When Cd₅ZnS₄Se₂ (space group Cm) is calculated with DFT (PBEsol), the arithmetic mean of the Voigt and Reuss shear moduli is 18.09 GPa, the aggregate Young's modulus Y (VRH) is 49.29 GPa, the Poisson's ratio (Voigt–Reuss–Hill average) is 0.362, the longitudinal acoustic velocity (polycrystalline average) is 4.052 km s⁻¹, the aggregate shear-wave velocity VS is 1.883 km s⁻¹ and the Debye temperature (elastic) is 216.6 K.
When Ta3Nb2CN4 (space group P3m1) is calculated with SevenNet-l3i5 (machine-learned potential), the arithmetic mean of the Voigt and Reuss shear moduli is 173.8 GPa, the aggregate Young's modulus Y (VRH) is 444.2 GPa, the C11 is 547.4 GPa, the C12 is 228.3 GPa, the C13 is 174.5 GPa and the C33 is 762.1 GPa.